compound  symmetry  system  functional  remark  result
NiAs-type IrSn  -  at the r2SCAN equilibrium geometry  PBEsol + Boltzmann transport with a constant relaxation time  the same calculation in r2SCAN missed its lab check on Hall coefficients for a constant mean free path; a component's sign depends on the scattering that is assumed  ordinary weak-field Hall coefficient at 295 K (negative if electron-like) (field along a) -0.644 ×10⁻¹⁰ m³/C; ordinary weak-field Hall coefficient at 295 K (negative if electron-like) (field along c) -0.815 ×10⁻¹⁰ m³/C; ordinary weak-field Hall coefficient at 295 K (negative if electron-like) (averaged over directions) -0.701 ×10⁻¹⁰ m³/C
beta-YAl<sub>3</sub>  -  at the r2SCAN equilibrium geometry  PBEsol + Boltzmann transport with a constant relaxation time  the same calculation in r2SCAN missed its lab check on Hall coefficients for a constant mean free path; the mean Hall coefficient's sign depends on the scattering that is assumed  ordinary weak-field Hall coefficient at 295 K (negative if electron-like) (field along a) -0.516 ×10⁻¹⁰ m³/C; ordinary weak-field Hall coefficient at 295 K (negative if electron-like) (field along c) -7.84 ×10⁻¹⁰ m³/C; ordinary weak-field Hall coefficient at 295 K (negative if electron-like) (averaged over directions) -2.96 ×10⁻¹⁰ m³/C
Y3Cu4Sn4  Immm  r2SCAN structure, axes a < b < c  HSE06 + Boltzmann transport with a constant mean free path  the same calculation in r2SCAN missed its lab check; so anisotropic that a polycrystal's value can lie far from the mean  ordinary weak-field Hall coefficient at 295 K (negative if electron-like) (field along a) 5.68 ×10⁻¹⁰ m³/C; ordinary weak-field Hall coefficient at 295 K (negative if electron-like) (field along b) 11.9 ×10⁻¹⁰ m³/C; ordinary weak-field Hall coefficient at 295 K (negative if electron-like) (field along c) 15.0 ×10⁻¹⁰ m³/C; ordinary weak-field Hall coefficient at 295 K (negative if electron-like) (averaged over directions) 10.8 ×10⁻¹⁰ m³/C
TaNiTe<sub>2</sub>  Pmna  DFT structure at the r2SCAN level, a axis longest and c shortest  PBEsol + Boltzmann transport with a constant relaxation time  the same calculation in r2SCAN missed its lab check on Hall coefficients for a constant mean free path; without dispersion, so weakly bound layers or chains may lie too far apart; so anisotropic that a polycrystal's value can lie far from the mean  ordinary weak-field Hall coefficient at 295 K (negative if electron-like) (field along a) -8.01 ×10⁻¹⁰ m³/C; ordinary weak-field Hall coefficient at 295 K (negative if electron-like) (field along b) 2.07 ×10⁻¹⁰ m³/C; ordinary weak-field Hall coefficient at 295 K (negative if electron-like) (field along c) -13.8 ×10⁻¹⁰ m³/C; ordinary weak-field Hall coefficient at 295 K (negative if electron-like) (averaged over directions) -6.58 ×10⁻¹⁰ m³/C
LaRh<sub>3</sub>Si<sub>2</sub>  P6/mmm  at the r2SCAN equilibrium geometry  PBEsol + Boltzmann transport with a constant mean free path  the same calculation in r2SCAN missed its lab check; so anisotropic that a polycrystal's value can lie far from the mean  ordinary weak-field Hall coefficient at 295 K (negative if electron-like) (field along a) 4.16 ×10⁻¹⁰ m³/C; ordinary weak-field Hall coefficient at 295 K (negative if electron-like) (field along c) -10.4 ×10⁻¹⁰ m³/C; ordinary weak-field Hall coefficient at 295 K (negative if electron-like) (averaged over directions) -0.692 ×10⁻¹⁰ m³/C
sylvanite AgAuTe<sub>4</sub>  -  relaxed using the r2SCAN functional, b the shortest axis and c the longest  LAK + Boltzmann transport with a constant relaxation time  the same calculation in r2SCAN missed its lab check on Hall coefficients for a constant mean free path; without dispersion, so weakly bound layers or chains may lie too far apart; its Fermi surface is small, so slight doping could change this greatly; it has a gap, or nearly one, in some functional, so may be no metal; so anisotropic that a polycrystal's value can lie far from the mean  ordinary weak-field Hall coefficient at 295 K (negative if electron-like) (averaged over directions) -335 ×10⁻¹⁰ m³/C
Zr5Sn3  P63/mcm  r2SCAN structure  PBEsol + Boltzmann transport with a constant mean free path  the same calculation in r2SCAN missed its lab check; a component's sign depends on the scattering that is assumed  ordinary weak-field Hall coefficient at 295 K (negative if electron-like) (field along a) -1.12 ×10⁻¹⁰ m³/C; ordinary weak-field Hall coefficient at 295 K (negative if electron-like) (field along c) 8.67 ×10⁻¹⁰ m³/C; ordinary weak-field Hall coefficient at 295 K (negative if electron-like) (averaged over directions) 2.15 ×10⁻¹⁰ m³/C
LaIrSi<sub>3</sub>  I4mm  at the r2SCAN equilibrium geometry  r2SCAN with spin–orbit coupling + Boltzmann transport with a constant relaxation time  the same calculation in r2SCAN missed its lab check on Hall coefficients for a constant mean free path  ordinary weak-field Hall coefficient at 295 K (negative if electron-like) (field along a) 0.000 ×10⁻¹⁰ m³/C; ordinary weak-field Hall coefficient at 295 K (negative if electron-like) (field along c) 1.05 ×10⁻¹⁰ m³/C; ordinary weak-field Hall coefficient at 295 K (negative if electron-like) (averaged over directions) 0.350 ×10⁻¹⁰ m³/C
BaPt  P6<sub>3</sub>/mmc  -  RPBE + Boltzmann transport with electron-phonon scattering  the same calculation in r2SCAN missed its lab check on Hall coefficients for a constant mean free path  ordinary weak-field Hall coefficient at 295 K (negative if electron-like) (field along a) 22.9 ×10⁻¹⁰ m³/C; ordinary weak-field Hall coefficient at 295 K (negative if electron-like) (field along c) 22.2 ×10⁻¹⁰ m³/C; ordinary weak-field Hall coefficient at 295 K (negative if electron-like) (averaged over directions) 22.7 ×10⁻¹⁰ m³/C; phonon-limited Hall mobility at 295 K (from the means over directions) 72 cm²/(V s)
ScRhSi  Pnma  relaxed using the r2SCAN functional, b the shortest axis and c the longest  PBEsol + Boltzmann transport with a constant mean free path  the same calculation in r2SCAN missed its lab check; the mean Hall coefficient's sign depends on the scattering that is assumed  ordinary weak-field Hall coefficient at 295 K (negative if electron-like) (field along a) 2.37 ×10⁻¹⁰ m³/C; ordinary weak-field Hall coefficient at 295 K (negative if electron-like) (field along b) 1.49 ×10⁻¹⁰ m³/C; ordinary weak-field Hall coefficient at 295 K (negative if electron-like) (field along c) -5.27 ×10⁻¹⁰ m³/C; ordinary weak-field Hall coefficient at 295 K (negative if electron-like) (averaged over directions) -0.469 ×10⁻¹⁰ m³/C
1T-Ta<sub>2</sub>CS<sub>2</sub>  -  at the r2SCAN equilibrium geometry  r2SCAN with spin–orbit coupling + Boltzmann transport with a constant mean free path  the same calculation in r2SCAN missed its lab check; without dispersion, so weakly bound layers or chains may lie too far apart; the mean Hall coefficient's sign depends on the scattering that is assumed; so anisotropic that a polycrystal's value can lie far from the mean; numerically unsure, as it hardly conducts in one direction  ordinary weak-field Hall coefficient at 295 K (negative if electron-like) (field along a) -3.26 ×10⁻¹⁰ m³/C; ordinary weak-field Hall coefficient at 295 K (negative if electron-like) (field along c) -4.60 ×10⁻¹⁰ m³/C; ordinary weak-field Hall coefficient at 295 K (negative if electron-like) (averaged over directions) -3.71 ×10⁻¹⁰ m³/C
Lu<sub>3</sub>Pt<sub>4</sub>  R-3  at the r2SCAN equilibrium geometry  PBEsol + Boltzmann transport with a constant mean free path  the same calculation in r2SCAN missed its lab check; the mean Hall coefficient's sign depends on the scattering that is assumed  ordinary weak-field Hall coefficient at 295 K (negative if electron-like) (field along a) 3.00 ×10⁻¹⁰ m³/C; ordinary weak-field Hall coefficient at 295 K (negative if electron-like) (field along c) -0.529 ×10⁻¹⁰ m³/C; ordinary weak-field Hall coefficient at 295 K (negative if electron-like) (averaged over directions) 1.83 ×10⁻¹⁰ m³/C